DFT results

Calculations on a Zn atom (bonded to 4 O at 1.85 to 2.09 Å) in non-crystalline In–Ga–Zn oxide with [In]:[Ga]:[Zn] = 2:1:3 (pristine, quenched model 5) with r2SCAN with semicore states (remark: such values missed their lab check; a learned potential made the glass) yield a ⁶⁷Zn quadrupole coupling constant (C_Q) of -31.9 MHz.
With LAK on r2SCAN geometries, we obtain for a Zn atom (bonded to 4 O; 3.80 Å from the defect) (the lower in coupling of 2 such) at an O vacancy holding one H (charge +1; as H on metal; the missing O was bonded to 2 In and 2 Zn; nearest metals Zn at 1.9 Å, In at 2.0 Å, Zn at 2.3 Å, In at 2.4 Å and Zn at 3.3 Å) in amorphous indium zinc oxide with an atomic In:Zn ratio of 1:2 (remark: such values missed their lab check; a learned potential made the glass) a ⁶⁷Zn quadrupole coupling constant (C_Q) of 25.6 MHz.
With LAK on r2SCAN geometries, we obtain for a Zn atom (bonded to 4 O at 1.90 to 2.03 Å) in amorphous gallium zinc oxide with an atomic Ga:Zn ratio of 1:5 (pristine, quenched model 3) (remark: such values missed their lab check; a learned potential made the glass) a ⁶⁷Zn quadrupole coupling constant (C_Q) of -20.0 MHz.
With LAK on r2SCAN geometries, we obtain for a Zn atom (bonded to 3 O; to 4 O without the defect; 1.63 Å from the defect) at an O vacancy with one H 3.9 Å away (charge -1; as H on metal; the missing O was bonded to 4 Zn; the metals nearest to the vacant site are Zn at 1.6 Å, Zn at 1.8 Å, Zn at 1.9 Å, Zn at 2.1 Å and Zn at 2.9 Å) in amorphous gallium zinc oxide with an atomic Ga:Zn ratio of 1:2 (remark: such values missed their lab check; a learned potential made the glass; it may ionize in a larger cell; metals trap two of the electrons, and in HSE06 such forms are almost never as stable as charge +1) a ⁶⁷Zn quadrupole coupling constant (C_Q) of -14.1 MHz.